DFT results

At the rev-vdW-DF2 level, Br2 adsorbed on bare cubic TaN(100), distorted (coverage 0.65 per nm², reacted: split into 2 × Br (on Ta), 1 Br-Br bond opened) (remark: the thin slab distorts; the surface is metastable, as it has a lower form) shows a shortest Br_ads–Ta_surf bond distance of 2.55 angstrom.